Pb2Sn2S3Se (R-3m), Ga substituting for Pb, 1 in 8 | SOGGA | calculated energy separation between the highest filled and lowest empty states: 0.000 eV
Nb$_{4}$Co$_{5}$Ni$_{3}$ (Pm) | r2SCAN meta-GGA (remark: doubtful: it includes the strain energy of another functional's geometry) | ΔH$_{mix}$ relative to NbCo$_{2}$ (P63/mmc) and NbNi$_{2}$ (P63/mmc): 36.07 meV per atom
Cd$_{5}$Se$_{3}$Te$_{2}$ (Imm2) | r2SCAN meta-GGA | volume: 31.3 Å^3/atom
Sc$_{4}$S$_{3}$ (Cmmm), neutral $\mathrm{V_{S}}$ (site 1 of 2), 28-atom supercell | HSE06 hybrid DFT | D(E) averaged from about 0.4 eV below to about 0.4 eV above E$_{F}$: 0.470 states/eV per atom